First-principles data

Zr6WPt (space group I4/mmm) (at 3 GPa) was studied in r²SCAN+SOC, where its atomic volume equals 20.2 A^3/atom.
Pb₄MgTeSe₄ (space group No. 87) was studied in PET-OMAD-S (machine-learned potential), where its E_f equals -0.60 eV atom⁻¹.
Within DFT-PBEsol, MoSi (space group No. 221) is found to have an E_f of -0.18 eV atom⁻¹.
Rb₃KTe₂ (space group No. 115) was studied in TASK, where its CBM effective mass equals 0.39 m0.
Mg₃CuAg₂ (space group No. 123) was studied in DFT-PBEsol, where its DOS within ~0.2 eV of E_F equals 0.308 states/eV per atom, its Drude plasma energy ħω_p averaged over directions equals 8.227 eV, its ω_p (basal plane) equals 8.338 eV, its Drude plasma frequency for light polarized along c equals 8.000 eV, its directionally averaged resistivity–mean free path product equals 9.099 10⁻¹⁶ Ω m² and its basal-plane ρλ equals 8.796 10⁻¹⁶ Ω m².
Ga₃AlSbAs₃ (space group No. 25) was studied in DFT-r2SCAN, where its theoretical energy band gap equals 0.81 eV.
LaPO4 (space group I41/a) (on the lattice of LaAsO4) was studied in DFT-r2SCAN, where its average nearest-neighbour interatomic distance equals 1.730 Å and its avg. NN distance at the P site (4 neighbors) equals 1.559 Å.
C15 NbCo₂ (space group No. 227) (+2% strain applied along the [111] axis) was studied in DFT-r2SCAN, where its min. optical phonon freq. at Γ (imag. as negative) equals -81.11 cm-1.
La₂Co₄AsP₃ (space group No. 38) was studied in DFT-PBEsol (remark: without LO-TO splitting), where its maximum zone-center phonon frequency (no LO-TO splitting) equals 384 cm-1.
BeZnSeTe (space group R3m) (+4.5% uniaxial strain along [1-100]) was studied in PBEsol on HSE06 bands + SOC (remark: doubtful), where its orientation-averaged electron mobility at 300 K equals 626.5 cm2/V·s, its electron mobility μ_e in the loading direction at T = 300 K equals 645.2 cm2/V·s, its mean electron mobility transverse to the applied stress at 300 K equals 617.2 cm2/V·s, its hole mobility μ_h at 300 K (averaged over directions) equals 168.8 cm2/V·s, its μ_h along the stress axis at 300 K equals 124.6 cm2/V·s and its average μ_h normal to the stress axis at 300 K equals 190.8 cm2/V·s.
NaCa2InBr6 (space group R3) was studied in DFT-r2SCAN, where its theoretical energy band gap equals 3.66 eV.
Within DFT-HSE06, Cr₂Ge₂STe₃ (space group No. 160) is found to have a theoretical energy band gap of 0.00 eV.
Within DFT-r2SCAN, CsNa₂Sb (space group No. 225) is found to have an atomic volume of 32.8 A^3/atom.
Within r²SCAN+D3(BJ)-ATM, CsAlSe₂ (space group No. 40) is found to have an E_f of -1.35 eV atom⁻¹.
Within SevenNet-l3i5 (machine-learned potential), Na₂H₆GeO₆ (space group No. 148) (remark: doubtful: it relaxed to a cell whose proportions differ from the given one's by over 8%) is found to have an E_f of -1.31 eV atom⁻¹.
Within PET-MAD-S 1.6+D3(BJ) (machine-learned potential), B₄PAsSb₂ (space group No. 38) (remark: without LO-TO splitting) is found to have a maximum zone-center phonon frequency (no LO-TO splitting) of 730 cm-1.